Computed values

With r²SCAN+D3(BJ), we obtain for WMo2S3Se3 (space group Cm) (remark: doubtful) a mean electron effective mass of 0.63 electron masses.

With DFT (PBEsol), we obtain for InGa2AlS6 (space group R3) a mean electron effective mass of 0.11 electron masses.